With HSE12, we obtain for a (010)-oriented surface of orthorhombic yttrium palladium germanide (Y2PdGe) (#38) (11.6 Å film) (remark: doubtful: it includes the strain energy of another functional's geometry) a surface energy σ of 1.44 J/m².

Calculations on a (001)-oriented surface of monoclinic intermetallic TaW2 (#12) (6.1 Å film) with PBEsol yield a surface energy σ of 3.69 J/m².

With HSE06, we obtain for a (100)-oriented surface of orthorhombic intermetallic TaPd3 (#59) (9.1 Å film) (remark: doubtful: it includes the strain energy of another functional's geometry) a surface energy σ of 1.89 J/m².

With r²SCAN+rVV10, we obtain for the (11-20) surface of Co5NiCu (R3m) (6.1 Å film) (remark: doubtful: it includes the strain energy of another functional's geometry) a surface energy σ of 2.77 J/m².

With PBEsol, we obtain for the (101) surface of Fe2Pt2Ni3 (I4/mmm) (7.8 Å film) a surface energy σ of 2.48 J/m².

Calculations on a (0001)-oriented surface of hexagonal gold gallium antimonide (Au2Ga2Sb) (#194) (6.4 Å film) with LDA (remark: doubtful: it includes the strain energy of another functional's geometry) yield a surface energy σ of 0.88 J/m².

Calculations on the (001) surface of Mg2GeO4 (Fddd) (5.4 Å film) with PBEsol yield a surface energy σ of 0.97 J/m².

With HSE12s, we obtain for the (110) surface of Fe5AlSi4 (P4/mmm) (7.8 Å film) (remark: doubtful: it includes the strain energy of another functional's geometry) a surface energy σ of 2.61 J/m².

Calculations on the (100) surface of Li2BaSiTe4 (I-42m) (15.0 Å film) with PBEsol yield a surface energy σ of 0.33 J/m².

With PET-OMat-S (machine-learned potential), we obtain for a (10-11)-oriented surface of trigonal intermetallic PtAu2 (#164) (11.6 Å film) a surface energy σ of 1.20 J/m².

Calculations on a (100)-oriented surface of tetragonal intermetallic Zr4IrGa (#97) (16.5 Å film) with r²SCAN+SOC yield a surface energy σ of 2.04 J/m².

With PBEsol, we obtain for a (100)-oriented surface of tetragonal Mg5Se4Te (#119) (4.3 Å film) a surface energy σ of 0.40 J/m².

With HSE06, we obtain for a (110)-oriented surface of cubic CdPo (#216) (11.8 Å film) (remark: doubtful: it includes the strain energy of another functional's geometry) a surface energy σ of 0.17 J/m².

With optB88-vdW, we obtain for the (100) surface of CrNi4 (I4/m) (8.3 Å film) (remark: doubtful: it includes the strain energy of another functional's geometry) a surface energy σ of 3.32 J/m².

Calculations on the (11-20) surface of Ba3Ca (P-6m2) (8.4 Å film) with LDA (remark: doubtful: it includes the strain energy of another functional's geometry) yield a surface energy σ of 0.45 J/m².

Calculations on a (010)-oriented surface of orthorhombic intermetallic HfIrAl2 (#63) (4.8 Å film) with PET-OMat-S (machine-learned potential) yield a surface energy σ of 1.69 J/m².

With SevenNet-0+D3(BJ) (machine-learned potential), we obtain for a (010)-oriented surface of monoclinic Hg5SeTe4 (#8) (6.8 Å film) a surface energy σ of 0.26 J/m².

With rVV10, we obtain for a (110)-oriented surface of orthorhombic intermetallic UAu2Al2 (#67) (4.3 Å film) (remark: not the ground state; doubtful: it includes the strain energy of another functional's geometry) a surface energy σ of 1.29 J/m².

With HISS, we obtain for a (110)-oriented surface of cubic intermetallic NbWMo2 (#216) (6.7 Å film) (remark: doubtful: it includes the strain energy of another functional's geometry) a surface energy σ of 3.61 J/m².

Calculations on a (001)-oriented surface of monoclinic intermetallic ZrGa2Al3 (#15) (11.7 Å film) with r²SCAN+SOC yield a surface energy σ of 0.81 J/m².

Calculations on a (110)-oriented surface of tetragonal titanium palladium aluminum antimonide (Ti2Pd2AlSb) (#122) (8.5 Å film) with mBEEF (remark: doubtful: it includes the strain energy of another functional's geometry) yield a surface energy σ of 1.70 J/m².

With PBEsol+SOC, we obtain for a (110)-oriented surface of tetragonal intermetallic TaNbCrRu (#99) (4.4 Å film) (remark: doubtful: it includes the strain energy of another functional's geometry) a surface energy σ of 2.83 J/m².

Calculations on the (100) surface of In4S3Se3 (C2) (4.9 Å film) with r2SCAN yield a surface energy σ of 0.36 J/m².

With HSE06, we obtain for a (110)-oriented surface of tetragonal intermetallic CoCu3Al4 (#123) (6.2 Å film) (remark: doubtful: it includes the strain energy of another functional's geometry) a surface energy σ of 1.19 J/m².